First-principles data

Calculations on BaSrO2 [P-6m2] (-1% uniaxial strain along [11-20]) with PBEsol yield a lowest zone-center optical phonon frequency (negative if imaginary) of 98.60 cm⁻¹, a direction-averaged optical dielectric constant of 4.378 and a mean long-wavelength refractive index of 2.092. With PET-MAD-S 1.6 (machine-learned potential), we obtain for KAgPtF6 [P312, #149] a lowest zone-center optical phonon frequency (negative if imaginary) of 31.24 cm⁻¹. Calculations on urea phase IV (CH4N2O) (under an applied pressure of 2 GPa) with r2SCAN+D3(BJ) yield a lowest zone-center optical phonon frequency (negative if imaginary) of 76.93 cm⁻¹. Measurements on CaTiO3 (Pnma) find an electronic permittivity of 6 (from n squared) and a refractive index of 2.34 (perovskite, mean index). With PBEsol, we obtain for orthorhombic calcium titanate a lowest zone-center optical phonon frequency (negative if imaginary) of 53.78 cm⁻¹, a direction-averaged optical dielectric constant of 6.335 and a mean long-wavelength refractive index of 2.517. Calculations on PbHg3S2Se2 [Fmm2, #42] with PET-OMat-S (machine-learned potential) yield a lowest zone-center optical phonon frequency (negative if imaginary) of 19.18 cm⁻¹. With PET-OMAD-S (machine-learned potential), we obtain for Ba2ZnP2 [Cmc21, #36] a lowest zone-center optical phonon frequency (negative if imaginary) of 55.16 cm⁻¹. With PET-OMat-S (machine-learned potential), we obtain for La3Ru2Sn3 [C2/m, #12] a lowest zone-center optical phonon frequency (negative if imaginary) of 49.50 cm⁻¹. Calculations on LaTlInAsSe4 [P2/m, #10] with PET-MAD-S 1.6 (machine-learned potential) yield a lowest zone-center optical phonon frequency (negative if imaginary) of -122.0 cm⁻¹. With PBEsol, we obtain for In4SnS4 [Pa-3, #205] (in the unit cell of In4SnSe4) a lowest zone-center optical phonon frequency (negative if imaginary) of 33.61 cm⁻¹. With PET-OMat-S (machine-learned potential), we obtain for LuNi2Si3 [I4/mmm, #139] a lowest zone-center optical phonon frequency (negative if imaginary) of 76.34 cm⁻¹. Calculations on Nb11Mo [Cmmm, #65] with PET-OMat-S (machine-learned potential) yield a lowest zone-center optical phonon frequency (negative if imaginary) of 102.7 cm⁻¹. With PBEsol, we obtain for CeFe2Al3 [P6/mmm, #191] (remark: not the ground state) a lowest zone-center optical phonon frequency (negative if imaginary) of 90.66 cm⁻¹.